Computed values

compound & symmetry & theory & C$_{abs}$/V of a small sphere in water (400–700 nm) [μm²/μm³] & C$_{abs}$/V of a small sphere in water (700–1350 nm) [μm²/μm³] \\
\hline
LuB$_{12}$ & Fm$\bar{3}$m & r²SCAN & 10 & 18 \\
D019 Fe$_3$Ge & - & r²SCAN & 15 & 6.0 \\
ScRuRh$_2$B & P4/mmm & r²SCAN & 8.0 & 5.6 \\
Ti5MnIr4 & P4/mmm & r²SCAN & 8.7 & 4.0 \\
BaRhZn3 & C2/m & r²SCAN & 27 & 6.6 \\
CaAuBi$_2$ & I4/mmm & r2SCAN+rVV10 & 17 & 4.6 \\
Pd$_2$PtAl$_3$ & P4/mmm & r²SCAN & 31 & 1.5 \\
Nb$_{14}$WRh & Cmmm & r²SCAN & 12 & 3.5 \\
FeNi$_4$Cu$_3$ & I4/mmm & r²SCAN & 16 & 3.9 \\
TlCuZrTeS$_2$ & Cmcm & r2SCAN+rVV10 & 11 & 1.2 \\
BaMg$_2$Ni & Cmcm & r²SCAN & 22 & 6.5 \\
Sc$_5$MgAg$_6$ & Immm & r²SCAN & 29 & 9.1 \\
Ru$_2$InSn & P4/mmm & r²SCAN & 15 & 9.8 \\
SrNb3Se6 & P63/mcm & r2SCAN+rVV10 & 8.4 & 0.35 \\
Sc$_2$HfRh & Cmcm & r²SCAN & 17 & 5.6 \\
Ca$_3$Pt$_9$B$_2$As & P$\bar{3}$m1 & r²SCAN & 19 & 4.6 \\